Compound; Symmetry; Functional; Remark; Result
rhombohedral SrGeS2; R-3m; GLLB-SC; doubtful; hole mass (harmonic mean over directions) 0.658 m_e
trigonal KRhSe2; P-3m1; DFT-r2SCAN; -; hole mass (harmonic mean over directions) 1.415 m_e
rhombohedral BeZn4S4Te; R3m; DFT-PBEsol; doubtful: the gap is so narrow that the bands may be inverted; hole mass (harmonic mean over directions) 0.281 m_e
tetragonal PbGaAlS4; P4/nbm; vdW-DF3-opt1; -; hole mass (harmonic mean over directions) 0.426 m_e
AgCuZnGeS4; I-4; DFT-r2SCAN; -; hole mass (harmonic mean over directions) 0.380 m_e
orthorhombic CdHgZn3Te5; Imm2; DFT-r2SCAN; -; hole mass (harmonic mean over directions) 0.186 m_e
tetragonal ZnAl2SnN4; I-4; DFT (LDA); -; hole mass (harmonic mean over directions) 0.541 m_e
TaIrSn; F-43m; DFT-PBEsol; -; "hole mass (harmonic mean over directions) 0.696 m_e; shear modulus (Hill average) 80.33 GPa; Young's modulus (Hill average) 212.5 GPa; elastic constant C11 295.3 GPa; elastic constant C12 151.9 GPa"